Simulation summary

crystal	case	method	remark	energy of a shear domain wall (Frenkel-Kontorova model) [eV/nm]	energy of a tensile domain wall (Frenkel-Kontorova model) [eV/nm]	width of a tensile domain wall (Frenkel-Kontorova model) [nm]
2L-ZrSe2 (antiparallel, AbC AcB → AbC BaC sliding)	in-plane lattice strained +2% along both axes, site letters run upward, cations lowercase and anions uppercase	r²SCAN+rVV10	not checked against measurements	0.628	0.964	6.89
parallel-stacked bilayer MoS2 along the AbA BcB → AbA CaC sliding path	in-plane lattice strained +2% along both axes, site letters run upward, cations lowercase and anions uppercase	LDA	not checked against measurements	1.063	1.721	5.24